TiP2 (I4/mcm), (100) surface; r2SCAN; surface energy 1.24 J/m²